First-principles data

Within PET-OMat-S (machine-learned potential), orthorhombic RuTa5 (Cmmm) (+1.5% uniaxial deformation along [100]) is found to have a volume of 17.5 Å^3/atom.
Within EAM (force field), tetragonal AuCoPd2 (P4/mmm) is found to have a volume of 14.5 Å^3/atom.
Within PET-OMAD-S (machine-learned potential), tetragonal GeSi2 (I-4m2) (-2.4% uniaxial deformation along [001]) is found to have a volume of 20.6 Å^3/atom.
tetragonal Ir2Rh (I4/mmm) was studied in DFT (LDA), where its volume equals 13.7 Å^3/atom.